the gas-phase reaction WCl5 + Si(O)(OSiH3)2 → W(OSiCl(OSiH3)2)Cl4 (second reactant: a molecular model of a silanone, which is an Si=O; surface modeled: silica) was studied in ωB97X-D3(BJ), where its 298 K reaction entropy at 1 bar equals -189.8 J/(mol K) and its zero-point energy correction to the reaction enthalpy equals 7.7 kJ/mol.

adsorbed CH<sub>3</sub>C on Si-terminated tetragonal WSi<sub>2</sub>(112) was studied in rev-vdW-DF2, where its shortest C–Si bond length between adsorbate and surface equals 1.84 angstrom, its shortest C–W bond length between adsorbate and surface equals 2.29 angstrom, its C-C bond length of the adsorbed species equals 1.52 angstrom and its r(C–H) within the adsorbate equals 1.10 angstrom.

Within LAK on r2SCAN geometries, an In atom (neighbours O at 2.10, 2.13, 2.14, 2.20 and 2.31 Å; nearest metal Ga at 3.01 Å; 2.21 Å from the defect) at an O vacancy (charge +2; the missing O was bonded to 1 In and 2 Ga; nearest metals In at 2.2 Å, Ga at 3.0 Å, Ga at 3.0 Å, Zn at 3.1 Å and Ga at 3.4 Å) in amorphous In-Ga-Zn oxide (In:Ga:Zn = 1:1:2) (remark: such values missed their lab check, which had only other elements; a learned potential made the glass) is found to have a ¹¹⁵In C_Q of 237 MHz and a η<sub>Q</sub> of 0.81.

Within hybrid DFT (HSE06), interstitial N next to interstitial N in monoclinic HfO2 (P21/c) (charge -1, spin 1/2, about Ci symmetry, nucleus: Hf with 7 O at 2.09 to 2.35 Å and 2 N at 2.12 to 2.82 Å, 2.12 Å from the atom with the most spin, mean of 2 alike) is found to have a local spin population from Voronoi analysis of 0.070 electrons, an atomic s spin population ρ<sub>s</sub> (PAW sphere) of 0.003 electrons, a net p-electron spin within the atom's projector augmented-wave sphere of 0.006 electrons and an atomic d spin population ρ<sub>d</sub> (PAW sphere) of 0.070 electrons.

Within PBEsol ΔSCF on r2SCAN+rVV10 geometries, a C atom (in C9H24N3Zr; bonded to 2 H, N and C; one of 3 alike) of the adsorbed product of the step O-H* + Zr(NEtMe)4 → O-Zr(NEtMe)3* + HNEtMe on OH-terminated m-ZrO<sub>2</sub>(-111) (4.5 bridging OH nm⁻²) (0.75 nm⁻² coverage) (remark: not checked against measurements; the product may have lower forms) is found to have a core-level C 1s binding-energy shift (relative to C bonded to 2 H, N and C in gaseous Zr(NEtMe)4) of -0.65 eV.

Within DFT-PBEsol, the band of the Si-O stretch of OH bonded to Si (mixed with the motion of the slab's own bonds; bend of OH bonded to Si; one mode per cell) at the reacting site before the step O-HfCl3* + H2S → O-HfCl2(SH)* + HCl (earlier: HfCl4 binds at O-H and loses Cl as HCl) on hydroxylated (101) face of α-cristobalite SiO<sub>2</sub> with 4.9 OH nm⁻² present as single silanols (1.6 nm² surface cell) (remark: such values missed their lab check in r2SCAN+rVV10) is found to have a harmonic vibrational wavenumber ν̃ of 953 cm^-1.

Mn at the fcc Ir Σ9 (114)[1-10] symmetric tilt GB (Γ = 1/1.25 atoms/nm²) was studied in DFT-PBEsol (remark: only its sign in r2SCAN was checked against measurements; the parted cell's thin grains changed as it relaxed), where its Rice-Wang embrittlement energy per solute atom, signed negative for embrittlers and positive for cohesion enhancers, solute at its lowest-energy site on either fracture surface equals -0.11 eV.

Within hybrid DFT (HSE06), an N dangling bond (backed by two Ga and one Al) with O in place of the N near the interface of SiO2 on the polar faces of Al0.25Ga0.75N (1.1 Å from the SiO<sub>2</sub>/N-face Al<sub>0.25</sub>Ga<sub>0.75</sub>N(000-1) interface (interface 2), on the Al<sub>0.25</sub>Ga<sub>0.75</sub>N side) (remark: one site in one model; not checked against measurements) is found to have a passivation reaction energy (negative if exothermic) exchanging atoms with O2 molecules and N2 molecules (Fermi level at mid-gap of Al0.25Ga0.75N) of -4.48 eV.

Within r2SCAN with semicore states, a Ga atom (bonded to 4 O at 1.83 to 1.87 Å) in low-density non-crystalline InGaZnO<sub>4</sub> (mass density 5.24 g/cm³) (quenched sample no. 4, free of defects) (remark: such values missed their lab check; a learned potential made the glass) is found to have a ⁷¹Ga quadrupolar coupling constant C_Q of 12.3 MHz.

Within optB88-vdW//r2SCAN+rVV10, tetrakis(dimethylamido)hafnium adsorbed on a full inhibitor layer of acetylacetone (enol) (bound by Hacac → C5H7O2* + ½ H2; 2.7 per nm²), less one molecule per cell, on bare W(110) (1.48 nm² cell) (remark: not checked against measurements) is found to have a molecular adsorption energy, E(surface + molecule) − E(surface) − E(molecule) of -0.99 eV.

The V_C–H complex in Ta<sub>2</sub>AlC (P6<sub>3</sub>/mmc) was studied in r2SCAN+rVV10 on rescaled r2SCAN geometries (remark: not checked against measurements), where its base-10 logarithm of the number of vacancies per host atom needed to bind half of the hydrogen atoms at 100 °C equals -13.3, its base-10 logarithm of the number of vacancies per host atom needed to bind half of the hydrogen atoms at 400 °C equals -7.5 and its base-10 logarithm of the number of vacancies per host atom needed to bind half of the hydrogen atoms at 800 °C equals -4.8.

Within RPBE, B at the Ru(0001)/Si-terminated 3C-SiC(111) coincidence interface (1 solute per 0.76 nm², 4:3 surface unit cell match, twist angle 30°, SiC strain 1.4% and 1.4%) (remark: the same calculation in r2SCAN missed its lab check; an idealized interface, with no sites tried inside the SiC; a lower, rearranged form isn't counted) is found to have a change in Griffith work of interfacial separation per solute atom (Rice-Wang, negative if embrittling), solute on the ruthenium fracture surface of 0.35 eV.